[r2SCAN+rVV10] NaLiTiCl6 [R-3]: volume = 22.2 Å³/atom
[r2SCAN] CsTa14Nb4W16S4 [P4/mmm]: volume = 18.1 Å³/atom
[r2SCAN] CaBiZnVO6 [Ama2]: volume = 14.7 Å³/atom
[r2SCAN] Mg2Pt5 [Ibam]: volume = 16.3 Å³/atom